Computed values

With RPBE, we obtain for Sc diffusion along the (10-11)[1-210] symmetric tilt grain boundary in hcp Ru (remark: the same calculation in r2SCAN missed its lab check) a diffusion activation energy along [1-210], including any defect formation of 3.39 eV, a diffusion activation energy along [10-1-2], including any defect formation of 4.18 eV, a minimum activation energy over directions, referenced to bulk diffusion of -1.07 eV and an Ea,gb(min) − Ea,bulk + ΔE_seg of -1.53 eV.